First-principles data

r2SCAN+rVV10 gives the etch step (*O)SiF3 + Cl2(g) → *OCl + SiClF3(g) (Cl2 breaking the last Si-O back bond; once the site has reacted with 1 HF) on α-quartz SiO₂(0001) with a silanol number of 9.7 OH/nm² (all geminal) (cell area 1.44 nm²) (remark: so low a frequency is only rough) a lower limit for the imaginary reaction-coordinate frequency of the activated complex of 108 1/cm.
r2SCAN+rVV10 gives the etch step (*O)(*Si)(*SiH)SiF + HF(g) + H2O(g) → (*O)(*Si)SiF2 + *SiH2 + H2O(g) (HF breaking the Si-Si dimer bond, with H2O as the proton's relay; O inserted in one of its back bonds) on Si(100)-(2×1) surface with every surface dimer terminated by one H per atom (1.18 nm² supercell) a lower bound on the barrier's imaginary frequency along the reaction coordinate at the transition state of 52 1/cm.
r2SCAN+rVV10 predicts that the etch step (*Ge)(*Si)GeCl2 + Cl2(g) → (*Si)GeCl3 + *GeCl (Cl2 breaking the Ge-Ge back bond; once the site has reacted with 1 Cl2) on chlorine-passivated Si₀.₅Ge₀.₅(100)-2×1 surface with a single Cl bonded to every dimer atom (at the Ge that starts bonded to Cl at 2.18, Cl at 2.27, Si at 2.44 and Ge at 2.52 Å, whose 2.52 Å bond breaks, 1.22 nm² cell) (remark: includes the strain of a crowded layer; one random arrangement of the alloy; so low a frequency is only rough) has a lower limit for the imaginary reaction-coordinate frequency of the activated complex of 34 1/cm.
r2SCAN+rVV10 predicts that the etch step (*N)2(*NH)Si(SH) + HF(g) + H2O(g) → (*N)2(*NH)SiF + H2O(g) + H2S(g) (HF replacing SH, with H2O as the proton's relay) on β-Si3N4(0001) with 6.0 NH2 and 6.0 NH per nm² (1.50 nm² cell) (remark: so low a frequency is only rough) has a lower limit for the imaginary reaction-coordinate frequency of the activated complex of 87 1/cm.
r2SCAN+rVV10 predicts that the etch step (*Ge)(*GeH)2GeH + H2O(g) + H2O(g) → (*Ge)(*GeH)2Ge(OH) + H2(g) + H2O(g) (H2O replacing H, with a second H2O as the proton's relay) on Ge(110), with one H on each top Ge atom (1.36 nm² cell) has a lower limit for the imaginary reaction-coordinate frequency of the activated complex of 1268 1/cm.
r2SCAN+rVV10 predicts that the reaction O-H* + Ru(EtCp)(NC4H4) → O-Ru(EtCp)* + pyrrole (Ru(EtCp)(NC4H4) = (ethylcyclopentadienyl)(pyrrolyl)ruthenium) on Cu₂O(100) with 5.6×10¹⁴ cm⁻² bridging OH (copper native oxide model) (surface cell area 1.43 nm²) has a lower bound for the imaginary normal-mode frequency of the first-order saddle point of 992 1/cm and a ZPE correction to the transition-state energy, relative to the separated reactants of -0.09 eV.
r2SCAN+rVV10 predicts that the etch step *Al + *OH + HF(g) + NH3(g) → *Al-F + H2O(g) + NH3(g) (HF turning OH into H2O, with NH3 as the proton's relay) on OH/H₂O-terminated AlN(0001) (3:1 ratio, all topmost Al sites occupied) (cell area 1.00 nm²) (remark: other bonds change too; the polar slab has an unscreened field; the saddle covers only a later part of the step; the surface is metastable, as it has a lower form; so low a frequency is only rough) has a lower limit for the imaginary reaction-coordinate frequency of the activated complex of 135 1/cm.
r2SCAN+rVV10 gives the reaction HfCl4 → HfCl3* + Cl* (dissociative adsorption) on adsorbate-free amorphous Al₂O₃ (cell area 1.11 nm²) (remark: one patch of a glass that a learned potential made; so low a frequency is only rough) a lower limit for the imaginary reaction-coordinate frequency of the activated complex of 49 1/cm.
r2SCAN+rVV10 gives the reaction Be (adatom) + In (top layer) → Be (top layer) + In (adatom) (an adatom's exchange into the top layer) on bare InAs(110) surface (1.57 nm² supercell) a lower bound on the size of the imaginary frequency along the reaction coordinate at the TS of 123 1/cm.
r2SCAN+rVV10 gives the etch step (*NH)2(*O)Si(OH) + HCl(g) → (*NH)(*O)SiCl(OH) + *NH2 (HCl breaking the Si-N back bond) on amorphous Si₂N₂O surface bearing 1.7 NH₂ groups, 3.4 OH groups and 3.4 NH groups per square nanometer (Si site with initial bond lengths Si-O 1.62, 1.66 Å and Si-N 1.70, 1.73 Å, breaking the 1.73 Å bond, 1.18 nm² cell) (remark: one patch of a glass that a learned potential made; one site of one small amorphous model; the saddle covers only a later part of the step; the surface is metastable, as it has a lower form; so low a frequency is only rough) a lower limit for the imaginary reaction-coordinate frequency of the activated complex of 73 1/cm.
r2SCAN+rVV10 gives the reaction O-H* + MoF6 → O-MoF5* + HF on W native oxide, modeled as a-WO₃ with 4.1 OH/nm² (surface cell area 1.46 nm²) (remark: one patch of a glass that a learned potential made) a lower bound for the imaginary normal-mode frequency of the first-order saddle point of 259 1/cm.
r2SCAN+rVV10 gives the reaction Si3H8(g) + H* → SiH3* + Si2H6(g) (exchange with a surface group; the molecule's Si atom gives one of its own H atoms to the leaving group, and takes the surface's) at a surface Si atom on H-terminated Si(001)-(2×1) with a subsurface C neighbour (one atom, just below the reaction site) (2.36 nm² supercell) (remark: the saddle covers only part of the step) a lower bound on the size of the imaginary frequency along the reaction coordinate at the TS of 419 1/cm.
r2SCAN+rVV10 gives the etch step *Ga + *OH + HF(g) + HF(g) → *Ga-F + HF(g) + H2O(g) (HF turning OH into H2O, with a second HF as the proton's relay) on OH/H-terminated GaN(10-10) (one OH per surface Ga, one H per surface N) (cell area 0.99 nm²) (remark: the saddle covers only a later part of the step; so low a frequency is only rough) a lower limit for the imaginary reaction-coordinate frequency of the activated complex of 73 1/cm.
r2SCAN+rVV10 gives the reaction Hf(NMe2)4 → Hf(NMe2)3* + NMe2* (Hf(NMe2)4 = tetrakis(dimethylamido)hafnium) on hydroxylated (-111) surface of monoclinic ZrO₂, with 4.5 bridging OH groups per nm² (surface cell area 1.33 nm²) a lower bound for the imaginary normal-mode frequency of the first-order saddle point of 41 1/cm.
r2SCAN+rVV10 gives the reaction MoOCl4 → MoCl4* + O* on pristine Mo(110) (surface cell area 1.12 nm²) (remark: a structure isn't fully relaxed; an unconfirmed saddle) a lower bound for the imaginary normal-mode frequency of the first-order saddle point of 63 1/cm.
r2SCAN+rVV10 gives the reaction P (adatom) + As (top layer) → P (top layer) + As (adatom) (an adatom's exchange into the top layer) on clean As-terminated Si(001)-(2×1) (2.36 nm² supercell) a lower bound on the size of the imaginary frequency along the reaction coordinate at the TS of 77 1/cm.